Ba2Pt6SiAs(11-20) [R-3m, #166], 10.0 Å thick layer; r²SCAN; work function 4.26 eV
hafnium tin selenide Hf2Sn3Se10 [C2/m, #12], two-dimensional crystal, number of layers: 1; optB88-vdW; work function 6.12 eV
WRh3 [Pmmn], (100) surface, 8.6 Å film; r²SCAN; work function 5.13 eV
AmP [Fm-3m], (110) surface, 6.0 Å film; HLE17; work function 4.12 eV